Formula & Theory & Remark & Result \\
\hline
AlAs₀.₅Sb₀.₅/GaAs₀.₅Sb₀.₅ heterojunction on a (001) GaP₀.₁₂₅Sb₀.₈₇₅ substrate & HSE06 + SOC & - & electron barrier from the first layer into the second -0.498 eV; hole barrier from the first layer into the second -0.494 eV; calculated first layer's gap 1.437 eV; calculated second layer's gap 0.445 eV \\
Ba₀.₅Sr₀.₅HfO₃/PbSnO₃ heterojunction on a (001) PrScO₃ substrate & a dielectric-dependent hybrid + SOC & this method failed a lab check: barrier for electrons & electron barrier from the first layer into the second -2.010 eV \\
Al₀.₉₃₇₅Ga₀.₀₆₂₅N/Al₀.₇₅Ga₀.₂₅N heterojunction on a (0001) GaN substrate & HSE06 + SOC & - & electron barrier from the first layer into the second -0.323 eV; calculated first layer's gap 4.930 eV; calculated second layer's gap 4.544 eV \\
Ca₀.₅Pb₀.₅ZrO₃/KNbO₃ heterojunction on a (001) LaAl₀.₅Y₀.₅O₃ substrate & a dielectric-dependent hybrid + SOC & this method failed a lab check: barrier for electrons & electron barrier from the first layer into the second -2.341 eV \\